The reaction MoO2Cl2 → MoO2Cl* + Cl* at a full inhibitor layer of butanethiol (bound by BuSH + F* → C4H9S* + HF; 4.2 per nm²) on a-HfO2 (F coverage: 6.7 nm⁻²) (1.19 nm² cell, gas at 10 Pa) was studied in transition-state theory on rev-vdW-DF2//r²SCAN+rVV10 (remark: not checked against measurements; from a constrained structure, not a true saddle; one patch of a glass that a learned potential made; the slab has a lower form; with estimated vibrations), where its log k (base 10, k in s⁻¹) for the surface reaction from the adsorbed state at 400 °C equals 2.8.